Zr<sub>2</sub>GeSnO<sub>8</sub> in I-4
functional: r2SCAN
remark: doubtful
electron effective mass: 0.68 mₑ

Mn<sub>2</sub>AlGe in I4mm, uniaxial strain ∥ [110]: +2%
functional: PBEsol
mean atomic volume: 13.3 Å^3/atom

Rh<sub>2</sub>Cu<sub>3</sub> in R-3m, (0001) in-plane biaxial strain of +1.5%, no out-of-plane cell relaxation
functional: r2SCAN
remark: without LO-TO splitting
top zone-centre optical mode: 241 cm-1

Ga<sub>3</sub>Al in Pm-3m
functional: r2SCAN
enthalpy of formation: 0.13 eV atom⁻¹